With WC, we obtain for Ba6FeCoC8 [P-1] (remark: doubtful: it includes the strain energy of another functional's geometry) an excess enthalpy over a mechanical mixture of C2/m Ba3CoC4 and C2/m Ba3FeC4 of 0.338 meV/atom.